Computed values

r²SCAN+rVV10 gives the band of the antisymmetric C-H stretch of CH3 bonded to Ru and Si (2 modes per cell) at the reacting site before the step SiMe3* → SiMe2* + Me* (earlier: SiMe3(NMe2) dissociates at its bond to NMe2) on clean Ru(0001) (1.0 nm² cell) (remark: such values missed their lab check in r2SCAN+rVV10) a harmonic vibrational frequency (intensity-weighted average) of 3100 1/cm, an anharmonic wavenumber ν̃_anh (Morse approximation) of 2939 1/cm and a harmonic wavenumber with deuterium substituted for hydrogen of 2298 1/cm.
r²SCAN gives an O atom (bonded to 1 In and 3 Zn at 1.93 to 2.16 Å) (the higher in coupling of 2 such) in amorphous In-Ga-Zn oxide (In:Ga:Zn = 5:1:6) (defect-free, quenched sample 6) (remark: such values missed their lab check; a learned potential made the glass) an electric quadrupole coupling constant C_Q of the O-17 nucleus of 2.51 MHz and an asymmetry parameter of the nuclear quadrupole interaction of 0.49.
HSE06 on r²SCAN geometries predicts that an O atom (bonded to 2 In, 1 Ga and 1 Zn at 1.89 to 2.32 Å) in amorphous multicomponent oxide with In, Ga and Zn cations in a mole ratio of 2:3:1 (defect-free, quenched sample 7) (remark: such values missed their lab check; a learned potential made the glass) has an electric quadrupole coupling constant C_Q of the O-17 nucleus of 3.58 MHz.
HSE06 on r²SCAN geometries predicts that AlP (aluminium phosphide) (#216) (in shear on (111) along [1-10], other stresses relaxed) (remark: the same calculation in r2SCAN missed its lab check) has an ideal shear strength (estimated at the r2SCAN peak strain) of 8.70 GPa.